Computed values

With GGA-PBEsol, we obtain for magnesium and molybdenum co-doped zinc blende GaN, 12.5 at.% Mg and 4.17 at.% Mo on the cation sublattice (zero stress, one Ga$_{40}$Mg$_6$Mo$_2$N$_{48}$ special quasirandom structure (SQS)) (remark: not checked against measurements) a relative energy (wurtzite phase = 0) of 15.2 meV per formula unit.
With HSE06 on r2SCAN+rVV10 geometries, we obtain for cubic rocksalt (B1) GaN with beryllium and germanium substituting 12.5% and 12.5% of the cations, respectively (zero stress, one Ga$_{36}$Be$_6$Ge$_6$N$_{48}$ special quasirandom structure (SQS)) (remark: the same calculation in r2SCAN+rVV10 missed its lab check) a relative energy (wurtzite phase = 0) of 912.4 meV per formula unit.